DFT results

DFT-r2SCAN predicts that the Ta-Ga compound Ta3Ga [Pm-3n] has an E_f of -0.12 eV/atom.
DFT-r2SCAN gives the (310) surface of MoB [P21/m] a work function Φ of 4.77 eV.
r2SCAN+rVV10 gives Ge2 Li2 Mg1 Te4 [R-3m] a volume per atom of 25.2 Å³ per atom.
r2SCAN+rVV10 predicts that NOF3 [R3m] has a volume per atom of 13.8 Å³ per atom.